Calculated properties

Task: estimate the r2SCAN+rVV10 result for Li2Ac2Sn3 (Cmcm).
Answer: net magnetic moment 0.00 μB per atom

Q: What does r2SCAN+rVV10 give for spinel MgIn2Se4?
A: The net magnetic moment is 0.00 μB per atom.

Task: estimate the HSE06+D3 result for CdGaSbS (R3m).
Answer: net magnetic moment 0.00 μB per atom

Q: What does r2SCAN+rVV10 give for ZrGe2O6 (Pbcn)?
A: The net magnetic moment is 0.00 μB per atom.

Q: What does DFT-r2SCAN give for AgBiS (Pnma)?
A: The net magnetic moment is 0.00 μB per atom.

Task: estimate the DFT-r2SCAN result for Sc2RuHg (Fm-3m).
Answer: net magnetic moment 0.00 μB per atom

Task: estimate the PBE0 result for Ca24Hf3RuO32 (Pm-3m) (remark: the magnetic order is undecided).
Answer: net magnetic moment 0.03 μB per atom

Q: What does r2SCAN+D4 give for rhombohedral Sb2Se3?
A: The net magnetic moment is 0.00 μB per atom.

Task: estimate the DFT-r2SCAN result for ordered Mg0.5Hg0.5Se (Pmn21).
Answer: net magnetic moment 0.00 μB per atom

Q: What does DFT-HSE06 give for NbAsO4 (Pnna)?
A: The net magnetic moment is 0.00 μB per atom.

Task: estimate the HSE06+D3 result for Zr3Te4S2 (P3m1).
Answer: net magnetic moment 0.00 μB per atom

Q: What does r2SCANh give for Ba3In4Bi4 (C2/m)?
A: The net magnetic moment is 0.00 μB per atom.

Q: What does DFT-r2SCAN give for FeIrAl2 (P4/mmm)?
A: The net magnetic moment is 0.00 μB per atom.

Q: What does DFT-r2SCAN give for Ge32TeSe31 (Pm-3m)?
A: The net magnetic moment is 0.00 μB per atom.

Task: estimate the B3LYP result for Zn16O15S (Cm).
Answer: net magnetic moment 0.00 μB per atom

Task: estimate the DFT-r2SCAN result for half-Heusler MnPdSb (F-43m).
Answer: net magnetic moment 1.40 μB per atom
When it is measured, the saturation moment per atom is 1.32 μB (C1b).

Q: What does DFT-HSE06 give for Sb2O3 (Fd-3m)?
A: The net magnetic moment is 0.00 μB per atom.

Q: What does DFT-r2SCAN give for LaGd3Mo6O24 (P1) (remark: the magnetic order is undecided)?
A: The net magnetic moment is 0.62 μB per atom.

Task: estimate the DFT-r2SCAN result for LaPd12B6 (Cmc21).
Answer: net magnetic moment 0.00 μB per atom

Q: What does r2SCAN0 give for Hf7TaO16 (P1) (remark: the magnetic order is undecided)?
A: The net magnetic moment is 0.00 μB per atom.

Task: estimate the r2SCAN+rVV10 result for VCuAl2 (P4/mmm).
Answer: net magnetic moment 0.00 μB per atom

Task: estimate the DFT-PBEsol result for ZrPd6Au (P4/mmm).
Answer: net magnetic moment 0.00 μB per atom

Task: estimate the r2SCAN+U result for HfV2O6 (P42/mnm).
Answer: net magnetic moment 0.22 μB per atom

Q: What does DFT-HSE06 give for chalcopyrite CuBSe2?
A: The net magnetic moment is 0.00 μB per atom.

Q: What does r2SCAN+rVV10 give for TiN?
A: The net magnetic moment is 0.00 μB per atom.

Q: What does DFT-r2SCAN give for L12 MnNi3 (Pm-3m)?
A: The net magnetic moment is 1.39 μB per atom.
Experimentally, it has a saturation moment per atom of 1.1 μB (Cu3Au type, 0 K, ordered state).

Q: What does DFT-r2SCAN give for MnRu16Si15 (Fm-3m) (remark: the magnetic order is undecided)?
A: The net magnetic moment is 0.14 μB per atom.

Task: estimate the r2SCAN+rVV10 result for HfTi2N2 (Immm).
Answer: net magnetic moment 0.00 μB per atom

Q: What does DFT-r2SCAN give for CaRh2Sn4 (Pnma)?
A: The net magnetic moment is 0.00 μB per atom.

Q: What does DFT-r2SCAN give for AlGe (F-43m)?
A: The net magnetic moment is 0.00 μB per atom.

Q: What does DFT-r2SCAN give for CsDyMo2O8 (P2/c) (remark: 4f moments left out)?
A: The net magnetic moment is 0.00 μB per atom.

Q: What does DFT-r2SCAN give for MoRu7 (P-6m2)?
A: The net magnetic moment is 0.00 μB per atom.